DFT results

| Crystal | Space group | System | Functional | Remark | Result | measured |
|---|---|---|---|---|---|---|
| α-Ga2O3 | R-3c, no. 167 | biaxial ε_∥ = +1%, (10-10) plane | DFT-PBEsol | - | strain energy 2.010 meV/atom; mean biaxial stress (tension positive) 3.548 GPa | - |
| MgLaCuP2 | P3m1 | - | PET-OMAD-S (machine-learned potential) | - | arithmetic mean of the Voigt and Reuss shear moduli 35.05 GPa; Young's modulus E in the Hill approximation 91.37 GPa; single-crystal elastic constant C11 128.4 GPa; single-crystal elastic constant C12 52.05 GPa; single-crystal elastic constant C13 54.99 GPa; single-crystal elastic constant C33 116.2 GPa | - |
| Mg4ZnS2Te3 | R3m | - | DFT-PBEsol | - | min. optical phonon freq. at Γ (imag. as negative) 26.97 cm-1 | - |
| Sr2AuSb | Fm-3m, no. 225 | - | DFT (LDA) | - | calculated min. direct gap 0.695 eV | - |
| Cu | R-3m | - | DFT-PBEsol | - | ρ_ab (phonon-limited, 300 K) 1.911 μΩ cm; phonon-induced electrical resistivity in the c direction at 300 K 1.842 μΩ cm; total EPC strength λ 0.128; electronic mean free path at T = 300 K 37.87 nm | Cu (Fm-3m): electron–phonon coupling constant = 0.08 (femtosecond pump-probe reflectivity); Cu (fcc, Fm-3m): resistivity = 1.7 μΩ cm (bulk), resistivity = 1.7 μΩ cm (293 K) |
| MgFeGa | I4mm, no. 107 | - | DFT-HSE06 | not the ground state | D(E) averaged from about 0.2 eV below to about 0.2 eV above E_F 0.238 states/eV per atom; near-E_F spin polarization -44.22 %; maximum atom-resolved spin moment 2.780 μ_B | - |
| Y3SbTe2 | P-3m1, no. 164 | - | optB86b-vdW | - | atomic volume 28.9 Å^3/atom | - |
| Co3PtN | Pm-3m, no. 221 | biaxial ε_∥ = +2%, (001) plane | HSE12 | - | net magnetic moment μ 1.23 μB per atom | - |
| VW2CN2 | C2, no. 5 | under 10 GPa | DFT-PBEsol | - | min. optical phonon freq. at Γ (imag. as negative) 232.9 cm-1 | - |
| AgGeSiP3 | Cm, no. 8 | - | DFT-PBEsol | - | formation energy -0.07 eV/atom | - |
| YCuP2 | I-4m2, no. 119 | - | PET-OMat-S (machine-learned potential) | without LO-TO splitting | top zone-centre optical mode 403 cm-1 | - |
| RuRhAu2 | F222, no. 22 | - | optB86b-vdW | doubtful: it includes the strain energy of another functional's geometry | energy relative to the composition-weighted average of RhAu and RuAu in their I41/amd forms 24.04 meV/atom | - |